First-principles data

rhombohedral AlLaO₃ (No. 167), Co substitutional on Al, total magnetization (μB): 2 for q = 0, 3 for q = -1, metastable minimum for q = 0 by HSE06 hybrid DFT (remark: a lower electronic state was found; such values missed their lab check) → relaxation energy (charge 0, from the geometry of charge -1) 1.18 eV, Huang Rhys factor (charge 0, from the geometry of charge -1) 21, effective phonon energy (charge 0, along the 0/-1 configuration coordinate) 50 meV, relaxation energy (charge -1, from the geometry of charge 0) 1.25 eV, Huang Rhys factor (charge -1, from the geometry of charge 0) 23, effective phonon energy (charge -1, along the 0/-1 configuration coordinate) 50 meV
GaP, Si substitutional on Ga adjacent to a H interstitial defect, charge 0, C3v symmetry, local vibrational mode: the 3rd highest of 4, 2-fold degenerate by r2SCAN meta-GGA → harmonic wavenumber 478 cm-1, harmonic wavenumber (64-site cell, one k-point) 471 cm-1, harmonic wavenumber (³⁰Si in place of ²⁸Si at the defect's Si) 469 cm-1
bare hexagonal La2O3(0001), reaction La(CH3COO)3* + 3 H* (on O) → La vacancy holding 3 H + La(CH3COO)3(g) at a top La atom (originally bonded to 6 O), 1.20 nm² cell by r2SCAN+rVV10 (remark: not checked against measurements; a state may be metastable) → desorption energy of the etch product 4.96 eV
Si0.5Ge0.5(100)-(2×1), with one Cl on each dimer atom, surface Si atom (bonded to Cl and 2 Ge, and to O of the adsorbate; 2.0 Å below the adsorbate-free surface's top heavy atom) beside reacted RuO4 (split into O2Ru (on Ge and Si), O (on Ge and Si) and O (on Si)), coverage 0.82 per nm² by PBEsol ΔSCF on r2SCAN+rVV10 geometries (remark: its lab check passed, but had no case like this; one random arrangement of the alloy; other products may be lower) → core-level Si 2p3/2 binding energy (from the vacuum level of the adsorbate-free surface, calibrated to one measured line) 106.51 eV, core-level Si 2p3/2 binding-energy shift (relative to the substrate's own line) 1.15 eV
reaction Ru(dmpd)2* → Ru(CH3C(CH2)CHC(CH2)CH2)(dmpd)* + H* on Ru(10-15) precovered with 11.8 H per nm², 1.69 nm² cell, dmpd: 2,4-dimethylpentadienyl by RPBE//rev-vdW-DF2 → energy of the transition state relative to the gas-phase reactant 2.18 eV
interstitial O near the SiO₂/Si(111) interface, 2.5 Å into the Si from interface 2, bonded to 2 Si at charge 0 by r2SCAN meta-GGA (remark: one site in one model; shallow levels aren't counted) → stable charge across the gap of Si 0.00 e
rutile GeO2 (P42/mnm), Tc on Ge's site, charge 0, spin 3/2, about D2h symmetry, nucleus: Tc with 6 O at 1.97 to 1.98 Å, part of the defect and with the most spin by r2SCAN on HSE06 geometries → net spin on the atom (in its Voronoi cell) 2.315 electrons
wurtzite ZnO (P63mc), P on O's site, net spin 0 μB at charge +3 and 1 μB at charge +2, in a metastable form at charge +3 by HSE06 hybrid DFT (remark: the same atoms are lower as another defect; a lower electronic state was found; it has rearranged away from the named sites; one charge is never the lowest (negative U); such values missed their lab check) → relaxation energy (charge +3, from the geometry of charge +2) 2.54 eV
a-In-Ga-O (cation ratio In:Ga = 3:1), O atom (bonded to 3 In and 1 Ga; 3.28 Å from the defect) at an O vacancy (charge 0; the missing O was bonded to 2 In and 1 Ga; nearest metals In at 1.9 Å, In at 2.1 Å, Ga at 2.1 Å, In at 3.4 Å and In at 3.5 Å) by HSE06 on r2SCAN geometries (remark: such values missed their lab check; a learned potential made the glass; it may ionize in a larger cell) → quadrupole coupling C_Q of ¹⁷O -3.00 MHz
N in-diffusion at Ir(211) (stepped surface), weakest-bound of 7 N adatoms per supercell (9.6 atoms/nm²), from its preferred subsurface site in the top 2.15 Å to its preferred site 2.15 to 4.3 Å below the surface, others still adsorbed by r2SCAN+rVV10 on rescaled rev-vdW-DF2 geometries (remark: not checked against measurements) → overall barrier (without zero-point energy) 1.81 eV
reaction of GeCl₄ with CH₃CH(CH₃)OH to form GeCl₃OCH(CH₃)₂ and HCl in the gas phase by CCSD(T)//ωB97X-D3(BJ) → reaction enthalpy at 298 K 6.3 kJ/mol
the aqueous equilibrium [Ba(H2O)9]²⁺ + C2H6O7P2²⁻ ⇌ [Ba(C2H6O7P2)(H2O)7] + 2 H2O, ligand, in any protonation state: 1-hydroxyethane-1,1-diphosphonate by LC-ωPBE-D3(BJ)/SMD//B3LYP-D4 with no outer waters (remark: the same calculation in ωB97M-V/SMD missed its lab check; the method's mean absolute error on like measurements is 10.4 log units) → log10 of the binding constant at 25 °C 9.3
clean Co(0001), C atom (bonded to 3 H and Ga, and to Co of the surface) of intact adsorbed GaMe3, at a coverage of 1.19/nm² by r2SCAN ΔSCF on r2SCAN+rVV10 geometries (remark: its lab check passed, but had no case like this; at best metastable, as a reacted form is lower) → core-level C 1s binding energy (from the Fermi level, calibrated to one measured line) 282.97 eV
Mn substituting for Si at the Σ9 (221)[1-10] symmetric tilt grain boundary in fluorite CoSi2, 2.36 solute atoms per nm² by DFT-LDA → magnetic moment of the Mn solute 1.43 μB
Al(CH₃)₂ClI* → Al(CH₃)₂Cl* + I*, Al/Cu-terminated θ-CuAl₂(101) by harmonic transition-state theory on optB88-vdW//rev-vdW-DF2 (remark: the same calculation in rev-vdW-DF2 missed its lab check on barriers) → log10 of the forward rate constant in s⁻¹ (200 °C) 9.9, log10 of the forward rate constant in s⁻¹ (300 °C) 10.4, log10 of the forward rate constant in s⁻¹ (400 °C) 10.8, log10 of the backward rate constant in s⁻¹ (300 °C, per site at unit coverages) 6.2
a-Ga-Zn-O (cation ratio Ga:Zn = 2:1), Ga atom (bonded to 4 O at 1.79 to 1.91 Å) (the higher in coupling of 2 such), quenched, defect-free, sample ID 7 by r2SCAN with semicore states (remark: such values missed their lab check; a learned potential made the glass) → quadrupole coupling C_Q of ⁷¹Ga 20.8 MHz